A gain peak (mostly the O-H stretch of OH bonded to Hf) in the infrared difference spectrum (after less before, reacting groups only, field normal to the surface, 20 cm-1 line width) of the step Hf-O-H* + Ti(OMe)4 → Hf-O-Ti(OMe)3* + MeOH (earlier: HfCl4 binds at O-H and loses Cl as HCl, then H2O replaces the grafted group's Cl with OH, releasing HCl (three times)) on α-cristobalite SiO2(101) slab bearing 4.9 single silanols (≡Si-OH) per square nanometer of surface (1.6 nm² cell) was studied in r²SCAN+rVV10 (remark: not checked against measurements; the product may have lower forms), where its infrared intensity per cell of a single line as high as the gain peak equals 6.5 km/mol. Within r²SCAN+rVV10, a gain peak (mostly the Ge-H stretch of GeH3 bonded to Si; the lower in wavenumber of 2 such) in the infrared difference spectrum (after less before, reacting groups only, field normal to the surface, 20 cm-1 line width) of the step Ge2H6(g) → GeH3* + GeH3* (at two top atoms that face each other across a trough (bare Si and bare Si)) on otherwise H-terminated Si(110) (1.3 nm² cell) (remark: not checked against measurements; the product may have lower forms) is found to have an infrared intensity per cell of a single line as high as the gain peak of 45 km/mol. A gain peak (mostly the bend of NH bonded to Hf and Si) in the infrared difference spectrum (after less before, reacting groups only, field normal to the surface, 20 cm-1 line width) of the step N-Hf(NH2)(NEtMe)2* + NH3 → N-Hf(NH2)2(NEtMe)* + HNEtMe (earlier: Hf(NEtMe)4 binds at N-H and loses NEtMe as HNEtMe, then NH3 replaces the grafted group's NEtMe with NH2, releasing HNEtMe) on NH2/NH-terminated β-Si3N4(0001) (6.0 NH2 nm⁻², 6.0 NH nm⁻²) (1.5 nm² cell) was studied in r²SCAN+rVV10 (remark: not checked against measurements; the product may have lower forms), where its infrared intensity per cell of a single line as high as the gain peak equals 79 km/mol.